- Si, interstitial As atom (Asᵢ), charge 0, spin 1/2, about Cs symmetry, nucleus: Si with 4 Si at 2.36 to 2.39 Å, 3.04 Å from the atom with the most spin, mean of 2 alike: DFT-HSE06 (remark: the isotropic part lacks core polarization) weakest principal silicon-29 hyperfine coupling -60.6 MHz, median-magnitude eigenvalue of A(²⁹Si) -61.5 MHz, ²⁹Si HF tensor principal value Aii (largest in magnitude) -65.0 MHz
- 3C-SiC (F-43m), vacancy of C next to a vacancy of Si, 3C polytype, charge 0, spin 1, about C3v symmetry, nucleus: Si with 4 C at 1.88 to 1.89 Å, 4.65 Å from the atom with the most spin, mean of 3 alike: DFT-HSE06 (remark: the isotropic part lacks core polarization) weakest principal silicon-29 hyperfine coupling -1.15 MHz, median-magnitude eigenvalue of A(²⁹Si) -1.20 MHz, ²⁹Si HF tensor principal value Aii (largest in magnitude) -2.14 MHz